First-principles data

| Formula | System | Functional | Remark | Result |
|---|---|---|---|---|
| the reaction CH2NH2* → CHNH2* + H* on Al-terminated D023-ZrAl3(110) | - | r2SCAN+rVV10//rev-vdW-DF2 | the same calculation in rev-vdW-DF2 missed its lab check | activation energy from the adsorbed reactant 1.51 eV |
| reaction Hf(MeCp)N* → Hf(MeCp)* + N* on Hf/N-terminated HfN(100) | - | optB88-vdW//rev-vdW-DF2 | the same calculation in rev-vdW-DF2 missed its lab check; the saddle has no imaginary mode on a rigid slab | activation energy from the adsorbed reactant 2.65 eV |
| H loss from cyclo[CCH$_{2}$CH$_{2}$CHCCH$_{2}$CHCH]* to the surface, giving cyclo[CCH$_{2}$CHCHCCH$_{2}$CHCH]* + H*, on Rh(100) | - | rev-vdW-DF2 | this method missed its lab check | activation energy from the adsorbed reactant 0.37 eV |
| the reaction cyclo[C(CH3)(NCH3)N(CH3)Si]* → SiC(CH3)(NCH3)2* on Ni/Si-terminated NiSi(010) (axes b < a < c) | - | RPBE//rev-vdW-DF2 | a bond is so stretched that an adsorbate may be little more than its pieces; the barrier may be far too high, as the path may not begin at the reactant's lowest pose | activation energy from the adsorbed reactant 0.74 eV |
| the reaction RuCl4* → RuCl3* + Cl* on Ru(0001) precovered with 23.6 B per nm² | 1.02 nm² cell | r2SCAN+rVV10//rev-vdW-DF2 | the same calculation in rev-vdW-DF2 missed its lab check on clean surfaces' barriers; the surface itself rearranges; a bond is so stretched that an adsorbate may be little more than its pieces; an adsorbed state may be short-lived; the layer has a lower arrangement that the search missed; the barrier may be far too high, as the path may not begin at the reactant's lowest pose; the layer rearranges into a higher form than its reference, and a lower one may exist; the search may have missed a lower arrangement of the layer; may be bound too weakly, as this method favours another spin | activation energy from the adsorbed reactant 0.56 eV |
| reaction IrCp(CO)2* → Ir(cyclo[CCHCHCHCH])(CO)2* + H* on Ir(111) precovered with 7.4 O per nm² | 1.61 nm² cell | RPBE//rev-vdW-DF2 | the barrier may be far too high, as the path may not begin at the reactant's lowest pose | activation energy from the adsorbed reactant 2.06 eV; transition-state energy relative to the gas-phase reactant 1.80 eV |
| reaction Ti(N(CH3)2)4* → Ti(CH3NCH2)(N(CH3)2)3* + H* on Si-terminated C54-TiSi2(111) precovered with 7.7 CH3 per nm² | 1.82 nm² cell | RPBE//rev-vdW-DF2 | the surface itself rearranges; the reactant is unbound in this method, so this means little | activation energy from the adsorbed reactant 2.11 eV |
| reaction Al(C$_{2}$H$_{5}$)$_{3}$* → Al(C$_{2}$H$_{5}$)$_{2}$* + C$_{2}$H$_{5}$* on the Al/Co termination of CoAl(110) precovered by Cl at 4.4 per nm² | 0.91 nm² cell | RPBE//rev-vdW-DF2 | the layer rearranges into a higher form than its reference, and a lower one may exist; an adsorbed state may be short-lived; it may split as it lands; the saddle has no imaginary mode on a rigid slab; the reactant is unbound in this method, so this means little | activation energy from the adsorbed reactant 0.24 eV |
| Ni(CH$_{2}$CHCH)* → Ni* + CH$_{2}$CHCH* step on a NiAl(110) surface terminated by both Al and Ni and precovered with 6.4 Al(CH$_{3}$) per nm² | 0.94 nm² cell | r2SCAN+rVV10//rev-vdW-DF2 | the same calculation in rev-vdW-DF2 missed its lab check on clean surfaces' barriers; the layer rearranges into a higher form than its reference, and a lower one may exist; an adsorbed state may be short-lived | activation energy from the adsorbed reactant 0.55 eV; reverse reaction barrier with respect to separately adsorbed products 0.77 eV |
| fragmentation of adsorbed Si$_{2}$H$_{6}$ into adsorbed SiH$_{3}$SiH$_{2}$ and one hydrogen adatom on the Si-terminated (112) face of tetragonal WSi$_{2}$ with silicon predeposited at an areal density of 9.6 atoms/nm² | 1.24 nm² cell | r2SCAN+rVV10//rev-vdW-DF2 | the same calculation in rev-vdW-DF2 missed its lab check on clean surfaces' barriers; the surface itself rearranges | activation energy from the adsorbed reactant 0.26 eV; reverse reaction barrier with respect to separately adsorbed products 1.38 eV; transition-state energy relative to the gas-phase reactant -0.46 eV; change in apparent activation energy relative to the clean surface, both measured from the gas phase -0.38 eV |
| loss of one F atom from adsorbed AlH$_{3}$F to the Al/Ru-terminated RuAl(110) surface, leaving AlH$_{3}$* and F* | - | optB88-vdW//rev-vdW-DF2 | the same calculation in rev-vdW-DF2 missed its lab check; the top lies below the separated reactants or products | activation energy from the adsorbed reactant 0.48 eV |
| dissociation of adsorbed AlI$_{3}$ into AlI$_{2}$* and I* on the Al/Ir-terminated (110) surface of IrAl at an I precoverage of 4.9 nm⁻² | 1.02 nm² cell | r2SCAN+rVV10//rev-vdW-DF2 | the same calculation in rev-vdW-DF2 missed its lab check on clean surfaces' barriers | activation energy from the adsorbed reactant 0.48 eV; change in apparent activation energy relative to the clean surface, both measured from the gas phase 3.20 eV |
| reaction SiH2Cl2* → SiHCl2* + H* on Si-terminated CoSi2(111) precovered with 2.7 Me-amd per nm² | 1.49 nm² cell, Me-amd: N,N'-dimethylacetamidinate | optB88-vdW//rev-vdW-DF2 | the same calculation in rev-vdW-DF2 missed its lab check on clean surfaces' barriers; the layer has a lower arrangement that the search missed | activation energy from the adsorbed reactant 0.18 eV |
| reaction Mo(CH2CHCH2)Cp(CO)2* → Mo(CH2CHCH2)(CO)2* + (Cp)* on Mo(110) precovered with 4.6 O per nm² | 1.75 nm² cell | RPBE//rev-vdW-DF2 | the barrier may be too high, as the path starts above the reactants' lowest state; DFT didn't follow the whole path | activation energy from the adsorbed reactant 2.48 eV |
| bond-breaking step Si(CH3)2* → SiCH3* + CH3* on the Al/Cu-terminated (101) slab of θ-CuAl2 | - | rev-vdW-DF2 | this method missed its lab check | activation energy from the adsorbed reactant 1.00 eV |
| Cl transfer to the surface (SiCl$_{4}$* → SiCl$_{3}$* + Cl*) on the Si-terminated NiSi$_{2}$(111) slab with a preadsorbed Ni layer of 15.6 atoms nm⁻² | 1.15 nm² cell | rev-vdW-DF2 | this method missed its lab check on clean surfaces' barriers; DFT didn't follow the whole path | activation energy from the adsorbed reactant 0.30 eV; reverse reaction barrier with respect to separately adsorbed products 1.35 eV; transition-state energy relative to the gas-phase reactant -0.57 eV |